## conversion of the ring species cyclo[CCH(O)CHCHCHCH]* to cyclo[CCH(O)CCHCHCH]* with release of H* onto Mo(111)
harmonic transition-state theory on RPBE//rev-vdW-DF2 results
log10 of the rate constant of the forward reaction in s⁻¹ at 200 °C: 5.9
log10 of the rate constant of the forward reaction in s⁻¹ at 300 °C: 7.3
log10 of the rate constant of the forward reaction in s⁻¹ at 400 °C: 8.2
300 °C reverse rate constant per site at unit coverages, log10(k/s⁻¹): 4.2

## amorphous indium-gallium oxide (1:1 In:Ga), O atom (neighbours In at 2.17 Å (which has 5 O), In at 2.18 Å (4 O), In at 2.25 Å (6 O), In at 2.51 Å (6 O); 2.57 Å from the defect) at an O vacancy holding one H (charge +1; as H on metal; the missing O was bonded to 3 In; nearest metals In at 2.0 Å, In at 2.1 Å, In at 2.5 Å, Ga at 3.2 Å and In at 3.5 Å)
LAK ΔSCF on r2SCAN geometries results
remark: not checked against measurements; a learned potential made the glass; without the cell's charged background, about 0.2 eV higher per unit of positive charge
O 1s binding energy relative to the average for oxygen in the defect-free film: 0.08 eV

## the reaction cyclo[C(CH2)CCHCHCH]* + O* → cyclo[C(CH)CCHCHCH]* + OH* on Pt(111)
harmonic transition-state theory on optB88-vdW//rev-vdW-DF2 results
remark: the same calculation in rev-vdW-DF2 missed its lab check on barriers
log10 of the forward reaction rate per site in s⁻¹ at unit coverages and 200 °C: -2.6
log10 of the forward reaction rate per site in s⁻¹ at unit coverages and 300 °C: 0.2
log10 of the forward reaction rate per site in s⁻¹ at unit coverages and 400 °C: 2.3
300 °C reverse rate constant per site at unit coverages, log10(k/s⁻¹): 1.8

## amorphous SiO2 with 4.1 OH/nm², Mo(CO)6 adsorbed on a full inhibitor layer of pivalic acid (bound by tBuCOOH + OH* → C5H9O2* + H2O; 2.8 per nm²), 1.45 nm² cell
transition-state theory on r2SCAN+rVV10 results
remark: not checked against measurements; one patch of a glass that a learned potential made; the slab has a lower form; with estimated vibrations
Arrhenius E_des for intact molecular desorption at 250 °C: 0.44 eV
log10(ν_des / s⁻¹) for desorption of the intact molecule at 250 °C: 16.4
lg(k_des/s⁻¹), molecular desorption, T = 150 °C: 11.2
lg(k_des/s⁻¹), molecular desorption, T = 250 °C: 12.2
lg(k_des/s⁻¹), molecular desorption, T = 350 °C: 12.9

## a single Cu adatom at a close-packed step, with Ag in every second site of its edge, of Cu(100)
transition-state theory on r2SCAN+rVV10 results
remark: this method missed its lab check on barriers; the adatom is metastable, as it's lower once it enters or rearranges the surface; the added element's arrangement is assumed
per-path rate constant for interlayer hopping down the step at 25 °C: 0.0021 s⁻¹
per-path rate constant for interlayer hopping down the step at 100 °C: 2.6 s⁻¹
per-path rate constant for interlayer hopping down the step at 250 °C: 8300 s⁻¹
per-path rate constant for interlayer hopping down the step at 400 °C: 730000 s⁻¹

## Σ57 (871)[-111] symmetric tilt grain boundary in bcc Ta
LAK + Landauer transport results
remark: the same calculation in r2SCAN missed its lab check
specific resistance: 0.486 fΩ m²
mean electron reflectance: 44.2 %
area-normalized Landauer conductance: 0.9100 ×10¹⁵ S/m²

## In-Ga-Zn oxide (amorphous, 3:1:1 metal atomic ratio), In atom (neighbours O at 2.10, 2.13, 2.15, 2.17 and 2.44 Å; nearest metal Zn at 2.90 Å; 2.28 Å from the defect) at an O vacancy (charge +2; the missing O was bonded to 4 In; nearest metals In at 2.3 Å, In at 2.4 Å, In at 2.5 Å, In at 2.6 Å and In at 3.6 Å)
LAK ΔSCF on r2SCAN geometries results
remark: not checked against measurements; a learned potential made the glass; without the cell's charged background, about 0.2 eV higher per unit of positive charge
In 3d binding energy relative to the average for indium in the defect-free film: 0.80 eV

## zinc-blende Si0.5Ge0.5, F in an interstitial position (F_i), an ordered alloy, charge 0, spin 1/2, about Cs symmetry, nucleus: Ge with 4 Si at 2.38 to 2.41 Å, 3.26 Å from the atom with the most spin
r2SCAN on HSE06 geometries results
remark: this charge is never the stable one; the isotropic part lacks core polarization
a_iso(⁷³Ge): -16.3 MHz
⁷³Ge anisotropic hf coupling A_aniso (A∥ = A_iso + 2A_aniso): 0.39 MHz

## amorphous indium-gallium oxide (2:1 In:Ga), 16 O atoms (those within 4 Å of the defect) at an O vacancy holding one H (charge -1; as H on metal; the missing O was bonded to 3 In and 1 Ga; nearest metals In at 1.7 Å, Ga at 2.2 Å, In at 2.2 Å, Ga at 2.5 Å and Ga at 3.5 Å)
DFT-r2SCAN results
remark: not checked against measurements; a learned potential made the glass; metals trap two of the electrons, and in HSE06 such forms are almost never as stable as charge +1; without the cell's charged background, about 0.2 eV higher per unit of positive charge
mean O 1s binding energy shift in the initial-state approximation, relative to the same atoms without the defect: 0.14 eV

## amorphous In-Ga oxide (In:Ga = 1:5), Ga atom (neighbours O at 1.85, 1.88, 1.92 and 2.00 Å; nearest metal Ga at 3.18 Å; 1.77 Å from the defect) at an O vacancy (charge +1; the missing O was bonded to 1 In and 2 Ga; nearest metals Ga at 1.8 Å, In at 2.0 Å, Ga at 2.5 Å, Ga at 3.4 Å and Ga at 3.5 Å)
HSE06 on r2SCAN geometries results
remark: not checked against measurements; a learned potential made the glass; this method's Ga and In couplings were 30 to 70% too small in two measured radicals; the isotropic part lacks core polarization
isotropic average Tr(A)/3 of the ⁶⁹Ga hyperfine tensor: 464 MHz
principal hyperfine parameter A_ii(⁶⁹Ga), smallest by absolute value: 449 MHz
gallium-69 principal hyperfine parameter A of intermediate magnitude: 451 MHz
⁶⁹Ga HFC tensor principal value of greatest magnitude: 492 MHz

## gaseous SiHFCl2⁻, doublet, anion of: dichlorofluorosilane
ωB97X-D3(BJ) results
zero-point energy correction: 0.359 eV
ω_min (harmonic): 140 cm-1
highest ν_harm: 2158 cm-1

## Ce-substituted Pca2₁ HfO2, 6.25% of cation sites, (001) film at +2% biaxial strain, one quasi-random Hf30Ce2O64 cell, single domain, axis 1 the long one and 3 along the polarization as counted from fluorite
r2SCAN+rVV10 results
remark: not checked against measurements
effective thin-film piezoelectric coefficient d33,f (substrate-clamped, along the surface normal): -5.96 pm/V